formula; system; theory; remark; shortest Mg-C bond distance [Å]; longest Mg-C bond distance [Å]; shortest Mg(adsorbate)–Ir(surface) bond length [Å]; Mg-Ir bond length to surface (max) [Å]; vertical position with respect to the top non-H surface atom prior to adsorption [Å]
Ir(111) (clean surface); "Mg atom (in C5H5Mg; bonded to 5 C, and to 3 Ir of the surface) of reacted MgCp2 (split into C5H5Mg (on Ir) and C5H5 (on Ir)), coverage 0.98 × 10¹⁴ cm⁻²"; r2SCAN+rVV10; other products may be lower; 2.33; 2.34; 2.71; 2.83; 2.3